Calculated properties

AM05 predicts that MoAl5 (P6_322, No. 182) (remark: doubtful: it includes the strain energy of another functional's geometry) has an energy relative to the P321 phase of -3.15 meV/atom.